Simulation summary

Within PBEsol, caesium silver bismuth bromide double perovskite is found to have a volume of 35.0 Å^3/atom.
orthorhombic Ta<sub>3</sub>Cu<sub>2</sub>AuZn<sub>6</sub> (#65) was studied in BEEF-vdW, where its density of electronic states g(E) within roughly 0.4 eV on either side of the Fermi level equals 0.380 states/eV per atom and its ΔE<sub>mix</sub> vs. P4/mmm TaCuZn<sub>2</sub> and P4/mmm TaAuZn<sub>2</sub> equals -0.428 meV/atom.
Within HSE06, In2SbAsS6Se2 (P1) is found to have a ΔE<sub>mix</sub> vs. P1 InAsS<sub>3</sub>Se and P1 InSbS<sub>3</sub>Se of 1.840 meV/atom.
rhombohedral Li<sub>3</sub>In<sub>2</sub> (10-11) (#166) (11.7 Å film) was studied in WC, where its density of electronic states g(E) within roughly 0.2 eV on either side of the Fermi level equals 0.317 states/eV per atom.